Simulation summary

Task: estimate the B3LYP-D4/C-PCM with 12 explicit outer waters result for aqueous-phase [Sb(C₁₀H₁₃N₂O₈)] (octahedral, singlet, ligand bound by 2 amine N and 4 carboxyl O, protonated at carboxyl O; ligand, in any protonation state: ethylenediaminetetraacetate).
Answer: ⟨r(Sb–O_carboxyl)⟩ 2.369 Å, mean antimony–amine nitrogen bond length 2.405 Å, no. of H-bonds donated to outer H₂O 1 and hydrogen-bond number NHB (donor: outer waters, acceptor: solute) 7